First-principles data

## Ra2HgF8 [Immm, orthorhombic]
r²SCAN results
field gradient Vzz (Hg): 8.09 ×10²¹ V/m²
field gradient's asymmetry (Hg): 0.48
quadrupole coupling size (Hg): 75.7 MHz
highest NQR line (Hg): 39.3 MHz

## TiBr2 [P-3m1]
r²SCAN+SOC results
orbital moments (spins along [0.50 1 −0.24], Ti): -0.022 μB

## VFePt3 [C2/c, monoclinic]
r²SCAN results
field gradient's asymmetry (Fe): 0.02

## SrCoAsO6 [P312, trigonal]
r²SCAN+SOC results
orbital moments (spins along [−0.04 0 1], Co): 0.021 μB
orbital moments (spins along [−0.04 0 1], O): 0.003 μB
orbital moments (spins along [1 0 0.04], Co): 0.034 μB
orbital moments (spins along [1 0 0.04], O): 0.002 μB